Computed values

Calculations on an Ba atom inserted into amorphous SiO₂ (q = +2, mean over supercells) with HSE06 on r²SCAN geometries (remark: not checked against measurements; a learned potential made the glass; a lower path may be missing) yield a barrier for 10 Å migration out of its deepest site of 1.35 eV. With PBEsol on r²SCAN geometries, we obtain for an interstitial Cd atom in amorphous hydrogenated silicon nitride, a-SiN:H, containing 20 at.% H (q = 0, mean over supercells) (remark: not checked against measurements; the glass is a bond-switching model; a lower path may be missing) a barrier for 10 Å migration out of its deepest site of 2.32 eV.